Computed values

Crystal & Symmetry & Case & observed & Theory & Remark & Result \\
\hline
InGaO$_3$ (indium gallium oxide) & - & (100) film, approximately 13 Å thick, indexed in the ordered unit cell, with Sc on the outermost In sites & - & r2SCAN & - & ionization potential 6.73 eV \\
Al$_2$O$_3$ (aluminum oxide) & R3m & (11$\bar{2}$0) surface plane, 6.1 Å thick layer & Al2O3 (phase not stated): mean surface energy 0.905 J/m² (polycrystal) & MACE-MPA-0 (machine-learned potential) & - & γ$_{surf}$ 1.03 J/m² \\
Ga2CO & P3m1 & (11-20) surface, 6.6 Å film & - & PW91 & - & DOS within ~0.2 eV of E$_F$ 0.063 states/eV per atom \\
Ti3GeO8 & P2/m & - & - & r2SCAN & - & computed maximum bandgap in the neighbourhood of the Fermi energy 1.975 eV; computed ε(lowest unoccupied) − ε(highest occupied) 1.975 eV \\
Ta & - & (111) film, thickness ~10 Å, Ti replacing the outermost Ta atoms & - & PBE & - & mean distance to the closest neighbouring atom 2.713 Å; thickness excluding van der Waals radii 8.202 Å; nearest-neighbour separation between a substitutional atom and the host film 2.645 Å \\
PbSi5Ge6 & P3m1 & Bi substituting for Si (site 3 of 5), 20% Bi & - & r2SCAN & - & average distance from the impurity site to the 4 nearest atoms 2.726 Å; relative change in mean atomic volume 12.78 % \\
kieserite-type MgH2SeO5 & C2/c & - & - & PBE & - & computed maximum bandgap in the neighbourhood of the Fermi energy 3.418 eV; computed ε(lowest unoccupied) − ε(highest occupied) 3.418 eV \\
Sn2CdSeTe2 & P21/m & - & - & MACE-MPA-0 (machine-learned potential) & - & volume per atom 29.7 A^3/atom \\
Hf$_2$ZrTiN$_4$ (hafnium zirconium titanium nitride) & P$\bar{1}$ & O replacing N (O$_\text{N}$) (next to 3 Hf, 1 Ti and 2 Zr), sublattice concentration 1/16 & - & MACE-MPA-0 (machine-learned potential) & - & substitution energy -1.51 eV \\
HfTiBN & R3m & neutral B vacancy (V$_\text{B}$), 28-atom cell, μ$_i$ = μ$_i$(pure element) & - & PET-OMat-S (machine-learned potential) & - & ΔE$_f$ 0.21 eV \\
K$_2$AuAs (potassium gold arsenide) & Cmcm & - & - & PET-OMAD-S+D3(BJ) (machine-learned potential) & - & Debye temperature from elastic wave velocities 183.6 K \\
Hf-Ag compound Hf$_2$Ag & I4/mmm & - & - & PBEsol & doubtful: it includes the strain energy of another functional's geometry & formation enthalpy -0.13 eV/atom \\
Nb$_2$AlN$_3$ (niobium aluminum nitride) & C2/m & (100) surface plane, 14.0 Å thick layer & - & r2SCAN & - & electron work function 3.56 eV \\
fct CoPt & - & neutral Co vacancy (V$_\text{Co}$), 32-atom supercell, Co-rich conditions & - & MACE-MPA-0 (machine-learned potential) & - & ΔE$_f$ 1.19 eV \\
δ-WN (11$\bar{2}$0) surface & P$\bar{6}$m2 & 8.6 Å thick layer & - & revPBE & - & DOS within ~0.2 eV of E$_F$ 0.526 states/eV per atom \\
Ge$_3$Si$_2$C (11$\bar{2}$0) surface & P3m1 & 5.6 Å thick layer & - & PBE+D3(BJ) & doubtful: it includes the strain energy of another functional's geometry & γ$_{surf}$ 0.97 J/m² \\